Relaxed structures from a DFT study of interstitial H in amorphous InGaZnO4 (cooled at 270 K/ps)

They can include metastable forms and reference structures, such as a clean host or a free molecule. Learned potentials proposed many of the starting structures, and made any amorphous part.

A periodic cell (Ga24HIn24O96Zn24, charge +1), relaxed in r2SCAN:
169
Lattice="12.8664 0 0 0 12.8664 0 0 0 12.8664" pbc="T T T"
Zn 2.425 5.622 0.085
O 0.631 6.342 0.068
O 3.956 6.788 0.155
O 11.206 11.684 0.158
O 6.713 6.806 0.433
O 9.739 6.69 0.667
Zn 9.624 10.64 0.731
O 11.709 4.33 0.867
Ga 3.34 8.881 0.898
Zn 9.009 2.955 1.025
Zn 10.738 0.49 1.14
O 5.099 1.151 1.158
Zn 8.102 8.032 1.151
O 3.995 10.661 1.156
O 8.135 11.692 1.238
Zn 3.837 12.556 1.161
In 12.821 10.288 1.339
In 3.574 2.658 1.402
Ga 0.27 3.265 1.403
O 5.259 4.037 1.407
O 2.043 4.171 1.426
O 12.511 1.446 1.48
O 2.328 0.948 1.746
O 7.862 1.557 1.7
Ga 10.632 5.552 1.809
Zn 5.202 6.258 1.852
O 1.695 8.996 2.029
O 10.914 9.877 2.167
Zn 6.212 2.273 2.267
O 9.25 4.405 2.342
O 4.372 8.263 2.309
H 2.002 9.623 2.719
Zn 7.949 12.655 2.884
O 10.197 0.145 2.964
O 8.24 8.471 3.025
O 0.375 11.608 3.049
O 11.188 6.69 3.147
In 4.907 10.265 3.072
In 0.812 0.887 3.234
O 3.803 5.716 3.238
Ga 2.208 4.571 3.291
O 0.561 3.349 3.383
O 6.623 6.213 3.364
Zn 11.301 11.515 3.397
Ga 7.872 4.817 3.477
O 6.013 11.924 3.496
In 10.219 8.592 3.638
O 3.472 3.133 3.698
O 6.663 3.386 3.741
O 1.326 6.171 3.657
In 2.933 7.589 3.793
Zn 5.013 4.477 4.102
Ga 6.963 7.865 4.232
O 3.082 10.067 4.258
Ga 12.569 6.641 4.385
O 5.638 9.048 4.642
Zn 1.636 11.238 4.625
O 8.062 0.583 4.688
O 2.167 0.397 4.834
In 10.109 1.184 4.798
O 12.271 1.213 4.811
O 10.631 10.481 4.828
O 0.102 8.379 4.925
Ga 12.456 3.286 5.049
Zn 3.572 1.751 5.113
O 10.56 3.188 5.114
Zn 7.137 2.264 5.235
O 8.376 5.014 5.198
In 6.289 12.19 5.538
O 12.361 5.181 5.567
O 10.51 8.017 5.634
O 5.483 1.278 5.703
O 3.091 7.694 5.832
O 5.564 4.851 5.947
O 7.564 7.545 5.982
Ga 11.711 9.559 6.078
O 7.68 10.801 6.132
In 4.129 9.483 6.187
O 0.359 11.385 6.161
Zn 9.457 11.367 6.159
O 0.914 2.765 6.344
In 0.723 0.642 6.434
Ga 9.47 4.051 6.421
Ga 7.083 5.795 6.493
Zn 1.335 7.939 6.476
O 9.902 0.368 6.821
O 8.207 2.722 6.806
O 3.597 2.587 6.943
Ga 9.453 7.303 6.901
O 4.704 11.477 6.852
Ga 4.544 4.264 7.322
Ga 12.28 5.376 7.414
O 8.724 5.629 7.471
O 0.038 9.148 7.46
In 7.314 9.41 7.549
O 10.728 10.642 7.488
In 5.312 1.473 7.806
Ga 1.961 3.259 7.826
O 10.818 4.025 7.771
O 0.727 6.672 7.811
O 5.388 8.865 7.795
O 2.672 9.927 7.77
Ga 8.66 1.301 7.898
O 2.957 4.848 7.92
Ga 0.983 10.763 7.855
O 10.995 6.671 8.015
O 7.109 0.342 8.139
O 1.923 12.512 8.078
O 6.088 6.071 8.246
O 8.95 8.407 8.25
Zn 11.128 12.452 8.189
O 12.359 1.171 8.284
Ga 3.675 11.651 8.458
O 5.586 3.403 8.615
O 0.388 4.194 8.592
Ga 11.867 2.92 8.822
Ga 5.266 7.551 9.017
In 12.199 8.021 9.073
O 4.539 0.284 9.25
Zn 9.744 10.157 9.153
In 1.98 5.977 9.321
Zn 1.111 0.635 9.535
O 9.4 1.673 9.529
O 2.127 2.304 9.493
Ga 6.524 4.743 9.462
In 9.668 5.761 9.461
O 3.558 7.307 9.548
O 7.779 10.345 9.509
O 0.768 10.486 9.72
Zn 6.905 12.041 9.698
O 8.231 4.318 9.782
In 2.559 9.112 9.808
O 10.638 11.954 10.011
O 3.702 10.776 10.141
O 0.995 7.688 10.296
O 11.002 9.195 10.3
O 11.518 3.098 10.62
O 5.955 8.097 10.665
O 11.368 6.2 10.755
In 10.863 1.01 10.926
Zn 8.419 2.74 10.858
O 8.714 7.029 10.871
Zn 7.761 8.866 10.863
O 12.862 0.311 11.044
O 5.638 5.231 11.029
Ga 2.294 3.092 11.139
O 1.861 4.884 11.088
In 12.178 10.963 11.187
In 4.805 0.831 11.263
O 6.648 1.973 11.443
O 6.32 12.222 11.495
In 12.5 4.713 11.706
Zn 2.736 11.085 11.802
Ga 5.444 6.876 11.919
In 10.479 7.892 11.917
O 3.903 2.781 11.986
O 3.071 0.105 12.12
Ga 0.857 7.934 12.133
O 2.455 8.966 12.152
O 0.932 2.746 12.402
In 5.944 3.678 12.386
Zn 8.288 5.84 12.366
O 8.1 3.969 12.513
O 9.62 1.386 12.576
O 12.29 8.982 12.576
O 8.824 9.165 12.572
O 1.021 11.323 12.747
In 7.539 0.35 12.841
In 1.048 0.589 12.848

A periodic cell (Ga24HIn24O96Zn24, charge +1), relaxed in HSE06:
169
Lattice="12.8664 0 0 0 12.8664 0 0 0 12.8664" pbc="T T T"
O 0.62 6.343 0.038
Zn 2.407 5.635 0.058
O 4.097 6.431 0.133
O 11.185 11.693 0.15
O 6.767 6.812 0.397
O 9.781 6.693 0.643
Zn 9.585 10.638 0.731
O 11.739 4.343 0.846
Zn 9.003 2.975 1.006
Zn 10.727 0.513 1.141
Zn 8.136 8.012 1.149
Ga 2.989 9.153 1.14
O 5.07 1.162 1.173
O 8.121 11.714 1.225
Zn 3.763 12.637 1.215
In 12.685 10.419 1.286
In 3.58 2.687 1.371
Ga 0.29 3.279 1.396
O 5.331 3.961 1.39
O 2.054 4.18 1.439
O 3.829 10.782 1.37
O 12.499 1.472 1.464
O 2.277 1.037 1.735
O 7.884 1.552 1.679
Ga 10.671 5.564 1.788
Zn 5.252 6.083 1.766
O 1.278 8.993 1.949
Zn 6.24 2.276 2.231
O 10.853 9.911 2.183
O 9.295 4.41 2.33
O 4.116 8.304 2.278
H 1.147 8.82 2.893
Zn 7.943 12.635 2.891
O 10.194 0.177 2.974
O 8.283 8.451 3.03
O 0.334 11.671 3.046
O 11.271 6.695 3.118
In 0.785 0.92 3.229
O 3.927 5.628 3.243
In 4.837 10.239 3.164
Ga 2.247 4.563 3.295
O 6.686 6.178 3.285
O 0.566 3.377 3.382
Zn 11.275 11.54 3.429
Ga 7.916 4.792 3.468
In 10.26 8.578 3.637
O 6.057 11.802 3.574
O 3.482 3.11 3.694
O 6.725 3.349 3.742
O 1.494 6.199 3.751
In 3.318 7.447 4
Zn 5.063 4.357 4.123
Ga 6.996 7.804 4.189
Ga 12.668 6.634 4.34
O 3.149 10.147 4.459
O 5.479 8.759 4.553
Zn 1.621 11.245 4.568
O 8.072 0.559 4.698
O 2.145 0.419 4.813
In 10.108 1.208 4.801
O 12.267 1.237 4.815
O 10.623 10.48 4.835
O 0.131 8.398 4.86
Ga 12.47 3.298 5.048
Zn 3.558 1.745 5.125
O 10.572 3.201 5.104
Zn 7.15 2.233 5.25
O 8.392 5.014 5.191
O 12.402 5.2 5.546
O 10.544 8.029 5.628
In 6.293 12.197 5.583
O 5.484 1.267 5.727
O 5.573 4.871 5.941
O 7.591 7.541 5.943
O 3.127 7.69 5.983
Ga 11.699 9.589 6.09
O 7.656 10.775 6.137
Zn 9.431 11.37 6.147
O 0.36 11.405 6.171
O 0.933 2.762 6.339
In 4.124 9.519 6.273
In 0.725 0.646 6.417
Ga 9.484 4.059 6.415
Zn 1.317 7.955 6.436
Ga 7.102 5.806 6.474
O 9.885 0.371 6.81
O 8.233 2.725 6.798
O 3.616 2.607 6.943
Ga 9.468 7.313 6.875
O 4.754 11.486 6.942
Ga 4.569 4.276 7.326
Ga 12.296 5.397 7.39
O 0.042 9.162 7.441
O 8.743 5.645 7.452
O 10.715 10.658 7.476
In 7.329 9.413 7.577
O 10.846 4.039 7.738
In 5.302 1.471 7.825
Ga 1.976 3.276 7.816
O 0.737 6.695 7.816
O 5.422 8.844 7.795
O 2.683 9.955 7.826
Ga 8.657 1.309 7.897
Ga 0.996 10.777 7.851
O 2.991 4.849 7.953
O 11.014 6.686 8
O 7.104 0.355 8.142
O 1.927 12.526 8.077
O 6.104 6.069 8.222
O 8.959 8.406 8.223
Zn 11.115 12.469 8.175
O 12.356 1.185 8.261
O 0.404 4.212 8.55
Ga 3.666 11.682 8.5
O 5.644 3.401 8.571
Ga 11.895 2.944 8.793
Ga 5.269 7.53 9.012
In 12.231 8.022 9.063
Zn 9.756 10.15 9.137
O 4.517 0.321 9.284
In 1.994 6.005 9.311
Ga 6.595 4.737 9.409
In 9.692 5.794 9.438
Zn 1.092 0.663 9.517
O 9.381 1.652 9.534
O 2.115 2.323 9.482
O 7.796 10.342 9.511
O 3.56 7.333 9.55
O 8.297 4.32 9.745
O 0.772 10.512 9.717
Zn 6.936 12.045 9.702
In 2.56 9.124 9.836
O 10.65 11.971 10.004
O 3.692 10.782 10.176
O 1.012 7.726 10.32
O 11.016 9.189 10.256
O 11.546 3.104 10.587
O 11.379 6.209 10.733
O 5.958 8.079 10.654
O 8.742 7.038 10.846
In 10.87 1.033 10.901
Zn 8.421 2.754 10.851
Zn 7.752 8.863 10.876
O 12.853 0.334 11.039
O 1.819 4.887 11.044
O 5.736 5.225 10.967
Ga 2.296 3.113 11.12
In 12.165 10.973 11.153
In 4.817 0.83 11.297
O 6.645 1.978 11.452
O 6.344 12.245 11.493
In 12.499 4.729 11.687
Zn 2.687 11.135 11.774
Ga 5.476 6.849 11.904
In 10.484 7.905 11.884
O 3.905 2.804 11.968
O 3.069 0.133 12.136
Ga 0.829 7.968 12.173
In 5.936 3.7 12.334
Zn 8.316 5.845 12.345
O 2.441 8.953 12.273
O 0.952 2.768 12.398
O 9.631 1.384 12.55
O 8.102 3.975 12.49
O 12.249 9.03 12.528
O 8.835 9.159 12.559
O 1.003 11.366 12.733
In 7.57 0.365 12.824
In 1.036 0.631 12.833

A periodic cell (Ga24HIn24O96Zn24, charge +1), relaxed in r2SCAN:
169
Lattice="12.8664 0 0 0 12.8664 0 0 0 12.8664" pbc="T T T"
Zn 2.465 5.543 0.101
O 0.641 6.203 0.059
O 3.911 6.832 0.141
O 12.257 8.544 0.08
O 6.684 6.854 0.439
Zn 9.68 10.705 0.612
O 9.693 6.68 0.652
H 12.177 7.913 0.82
O 11.66 4.304 0.889
Ga 3.335 8.78 0.894
Zn 8.942 3 1.046
Zn 10.663 0.58 1.118
Zn 8.095 8.063 1.145
O 3.852 10.661 1.086
O 5.077 1.149 1.192
O 8.182 11.719 1.227
Zn 3.822 12.567 1.215
In 3.554 2.658 1.431
Ga 0.243 3.271 1.424
O 5.22 4.043 1.405
O 12.489 1.442 1.47
O 2.022 4.151 1.454
In 0.334 10.123 1.605
O 7.819 1.579 1.729
O 2.297 0.954 1.755
Ga 10.584 5.543 1.802
Zn 5.204 6.37 1.9
O 1.743 8.607 1.906
O 11.086 9.973 2.065
Zn 6.179 2.325 2.289
O 4.488 8.317 2.281
O 9.217 4.42 2.384
O 10.199 0.195 2.945
Zn 7.928 12.673 2.874
O 11.219 6.763 3.045
O 8.288 8.512 3.01
In 4.897 10.279 3.032
O 0.438 11.652 3.078
O 3.748 5.819 3.197
In 0.804 0.95 3.258
Ga 2.206 4.617 3.306
Zn 11.338 11.583 3.312
O 0.53 3.333 3.395
O 6.632 6.277 3.394
Ga 7.84 4.849 3.514
O 5.991 11.956 3.451
In 10.277 8.679 3.561
O 3.468 3.198 3.719
O 1.264 6.135 3.727
In 2.739 7.744 3.667
O 6.61 3.44 3.771
Zn 4.976 4.608 4.109
Ga 7.004 7.939 4.243
O 3.158 10.124 4.284
Ga 12.505 6.655 4.398
Zn 1.721 11.282 4.608
O 8.043 0.614 4.67
O 5.729 9.164 4.652
O 10.662 10.514 4.748
O 2.185 0.453 4.833
In 10.089 1.199 4.801
O 12.254 1.214 4.829
O 0.127 8.415 4.824
Zn 3.591 1.8 5.115
Ga 12.436 3.312 5.067
Zn 7.123 2.292 5.243
O 10.549 3.195 5.16
O 8.358 5.025 5.232
In 6.27 12.19 5.505
O 12.269 5.213 5.599
O 10.559 8.017 5.576
O 5.484 1.287 5.716
O 3.088 7.727 5.712
O 5.552 4.929 5.96
O 7.606 7.593 5.994
Ga 11.764 9.591 5.998
O 7.699 10.855 6.145
O 0.396 11.401 6.116
Zn 9.489 11.352 6.132
In 4.157 9.482 6.157
O 0.914 2.802 6.33
In 0.743 0.665 6.423
Zn 1.369 7.905 6.428
Ga 9.456 4.07 6.452
Ga 7.09 5.854 6.516
O 9.881 0.369 6.805
O 8.203 2.728 6.826
O 3.595 2.604 6.948
Ga 9.507 7.362 6.899
O 4.734 11.486 6.872
Ga 4.538 4.278 7.31
O 0.094 9.141 7.362
O 10.795 10.634 7.428
Ga 12.27 5.413 7.452
O 8.751 5.693 7.479
In 7.331 9.455 7.555
In 5.309 1.48 7.823
Ga 1.95 3.287 7.817
O 0.745 6.693 7.807
O 5.413 8.866 7.781
O 2.712 9.935 7.774
Ga 1.02 10.762 7.795
Ga 8.657 1.299 7.917
O 10.778 4.066 7.85
O 2.947 4.873 7.895
O 11.02 6.737 8.065
O 1.924 12.504 8.069
Zn 11.174 12.474 8.095
O 7.098 0.364 8.186
O 12.382 1.192 8.244
O 9.029 8.517 8.218
O 6.126 6.106 8.277
Ga 3.688 11.644 8.47
O 5.572 3.428 8.612
O 0.367 4.203 8.605
Ga 11.847 2.906 8.843
Ga 5.262 7.574 9.021
In 12.247 8.145 9.036
Zn 9.803 10.191 9.158
O 4.507 0.301 9.262
In 1.982 5.978 9.322
In 9.687 5.682 9.443
Zn 1.126 0.656 9.507
O 9.406 1.644 9.547
O 2.128 2.32 9.475
Ga 6.521 4.75 9.476
O 3.545 7.333 9.532
O 7.803 10.371 9.529
O 0.7 10.393 9.642
Zn 6.909 12.059 9.732
O 8.216 4.274 9.789
In 2.541 9.131 9.819
O 10.676 11.933 9.878
O 3.65 10.809 10.179
O 0.957 7.659 10.323
O 11.098 9.222 10.436
O 11.522 3.013 10.641
O 5.923 8.133 10.679
O 11.303 6.097 10.802
O 8.65 7.012 10.805
Zn 8.424 2.715 10.908
Zn 7.729 8.899 10.862
O 0.028 0.311 11.016
In 10.807 0.905 10.982
O 5.618 5.25 11.038
Ga 2.286 3.079 11.133
O 1.922 4.875 11.076
In 12.21 11.06 11.141
In 4.757 0.798 11.282
O 6.61 1.959 11.452
O 6.284 12.205 11.525
In 12.484 4.626 11.71
In 10.385 7.801 11.83
Ga 5.421 6.897 11.923
O 3.876 2.742 12
Zn 2.79 11.025 11.951
O 2.428 8.966 12.112
O 3.005 0.071 12.155
Ga 0.962 7.794 12.157
Zn 8.214 5.856 12.343
O 0.915 2.755 12.403
In 5.894 3.669 12.38
O 9.516 1.518 12.546
O 8.022 4.003 12.538
O 8.842 9.171 12.553
O 10.959 11.973 12.68
O 0.863 11.22 12.775
In 7.494 0.376 12.863
In 1.008 0.566 12.863

A periodic cell (Ga24HIn24O96Zn24, charge +1), relaxed in HSE06:
169
Lattice="12.8664 0 0 0 12.8664 0 0 0 12.8664" pbc="T T T"
O 0.653 6.21 0.031
Zn 2.467 5.545 0.089
O 3.917 6.836 0.139
O 12.257 8.545 0.066
O 6.688 6.86 0.435
O 9.707 6.673 0.642
Zn 9.689 10.691 0.609
H 12.178 7.925 0.81
O 11.681 4.316 0.889
Ga 3.319 8.803 0.905
Zn 8.928 2.999 1.038
Zn 10.672 0.554 1.115
O 3.866 10.661 1.11
O 5.053 1.153 1.213
Zn 8.114 8.05 1.15
O 8.209 11.734 1.217
Zn 3.806 12.568 1.213
In 3.55 2.651 1.42
Ga 0.252 3.268 1.418
O 5.218 4.018 1.39
O 2.031 4.144 1.447
O 12.498 1.444 1.459
In 0.336 10.138 1.6
O 2.281 0.965 1.745
O 7.81 1.573 1.713
Ga 10.586 5.538 1.798
Zn 5.21 6.39 1.903
O 1.74 8.636 1.931
O 11.111 9.949 2.083
Zn 6.181 2.338 2.277
O 4.463 8.319 2.29
O 9.216 4.422 2.379
Zn 7.921 12.667 2.872
O 10.229 0.191 2.957
O 8.312 8.494 3.021
O 11.214 6.744 3.054
In 4.887 10.273 3.051
O 0.445 11.658 3.075
In 0.798 0.951 3.25
O 3.758 5.811 3.192
Ga 2.22 4.607 3.293
Zn 11.349 11.563 3.331
O 0.535 3.332 3.388
O 6.648 6.274 3.391
Ga 7.849 4.844 3.523
O 6.004 11.926 3.47
In 10.293 8.664 3.57
O 3.474 3.199 3.716
O 1.281 6.127 3.712
In 2.756 7.72 3.656
O 6.623 3.437 3.774
Zn 4.985 4.601 4.109
Ga 7.016 7.933 4.247
O 3.181 10.167 4.314
Ga 12.519 6.624 4.378
O 5.727 9.143 4.644
Zn 1.726 11.308 4.615
O 8.059 0.609 4.665
O 2.177 0.475 4.823
In 10.097 1.201 4.796
O 12.262 1.226 4.824
O 10.658 10.498 4.758
O 0.073 8.376 4.853
Zn 3.59 1.809 5.124
Ga 12.445 3.301 5.063
Zn 7.125 2.271 5.242
O 10.556 3.187 5.161
O 8.364 5.022 5.239
In 6.254 12.181 5.509
O 12.284 5.201 5.593
O 10.501 8.03 5.593
O 5.488 1.27 5.741
O 3.065 7.756 5.69
O 5.548 4.929 5.965
O 7.593 7.576 5.997
Ga 11.705 9.549 6.028
O 0.406 11.437 6.137
Zn 9.473 11.354 6.12
In 4.158 9.48 6.158
O 7.677 10.874 6.185
O 0.921 2.796 6.333
In 0.748 0.673 6.418
Zn 1.346 7.917 6.418
Ga 9.46 4.061 6.45
Ga 7.086 5.844 6.517
O 9.875 0.371 6.797
O 8.212 2.722 6.822
Ga 9.469 7.357 6.912
O 4.737 11.472 6.886
O 3.607 2.613 6.956
Ga 4.542 4.281 7.32
Ga 12.265 5.419 7.443
O 0.072 9.159 7.371
O 10.762 10.629 7.431
O 8.741 5.684 7.486
In 7.321 9.47 7.577
In 5.314 1.485 7.838
Ga 1.954 3.293 7.814
O 10.782 4.071 7.841
O 0.736 6.7 7.807
O 5.419 8.851 7.769
O 2.702 9.932 7.769
Ga 1.021 10.771 7.794
Ga 8.66 1.302 7.916
O 2.953 4.873 7.907
O 11.012 6.739 8.067
O 1.932 12.51 8.075
Zn 11.159 12.476 8.089
O 7.1 0.391 8.221
O 12.379 1.197 8.235
O 8.997 8.511 8.227
O 6.108 6.095 8.279
Ga 3.681 11.655 8.47
O 5.583 3.429 8.608
O 0.367 4.211 8.581
Ga 11.859 2.916 8.83
Ga 5.251 7.569 9.015
In 12.243 8.139 9.029
Zn 9.804 10.188 9.166
O 4.508 0.309 9.269
In 1.98 5.99 9.31
In 9.685 5.687 9.442
Zn 1.115 0.666 9.499
O 9.412 1.648 9.545
O 2.111 2.332 9.471
Ga 6.521 4.752 9.479
O 3.529 7.35 9.513
O 7.804 10.37 9.541
O 0.705 10.417 9.645
Zn 6.919 12.06 9.747
O 8.216 4.292 9.803
In 2.532 9.142 9.804
O 10.688 11.948 9.883
O 3.643 10.804 10.168
O 0.955 7.677 10.307
O 11.108 9.215 10.428
O 11.545 3.015 10.628
O 5.921 8.111 10.671
O 11.294 6.085 10.806
O 8.664 7.008 10.807
Zn 8.413 2.714 10.898
Zn 7.725 8.885 10.866
O 0.026 0.321 11.024
In 10.816 0.921 10.97
O 5.626 5.244 11.046
Ga 2.284 3.088 11.124
O 1.917 4.88 11.054
In 12.211 11.074 11.135
In 4.759 0.796 11.287
O 6.604 1.958 11.463
O 6.289 12.225 11.537
In 12.482 4.629 11.71
In 10.388 7.796 11.821
Ga 5.422 6.892 11.927
Zn 2.779 11.029 11.935
O 3.873 2.737 11.985
Ga 0.955 7.804 12.139
O 2.422 8.967 12.119
O 3.011 0.07 12.156
Zn 8.217 5.853 12.345
O 0.922 2.765 12.398
In 5.89 3.663 12.374
O 9.527 1.5 12.538
O 8.011 3.999 12.535
O 8.854 9.156 12.553
O 10.976 11.946 12.683
O 0.863 11.229 12.776
In 7.511 0.375 12.859
In 1.013 0.574 12.857
